r2SCAN+rVV10 with PBEsol's Born charges and ε∞ run on perovskite BaTiO3 with 1 Ca for Ti and 1 O vacancy in 8 formula units, lowest arrangement found, stress-free, space group P1, pseudocubic axes a ≤ b ≤ c, single domain at 0 K and fixed strain (remark: this method missed its lab check; a lower form of the perovskite cell exists; functionals give different space groups; seems to include a switch that may be irreversible; the cell is polar, so this may be a frozen ferroelectric's response) finished: large-signal permittivity along a over ±1 MV/cm = 136, field-induced polarization along a at 1 MV/cm (stiffer sense) = 10.32 μC/cm2, volumetric energy density on charging to 1 MV cm⁻¹ in the dielectrically stiffer sense along a = 3.25 J/cm³, electric-field-induced polarisation at 1 MV/cm along the softer of the ±a directions = 13.51 μC/cm2, a-axis stored energy density U at 1 MV/cm for the softer polarity = 3.43 J/cm³
LDA run on rutile-type TiO₂ with 2 Sc on the Ti sublattice and 2 Cl on the O sublattice per 8-formula-unit cell, lowest arrangement found, stress-free, space group Imma, the ideal rutile cell's axes a ≤ b, single domain at 0 K and fixed strain (remark: the same calculation in r2SCAN+rVV10 missed its lab check; undoped rutile TiO2 comes out much too soft) finished: differential permittivity along b averaged over fields from −1 to +1 MV/cm = 88.3, b-axis polarisation at 1 MV/cm relative to zero field = 7.73 μC/cm2, energy storage density at 1 MV/cm along b = 3.73 J/cm³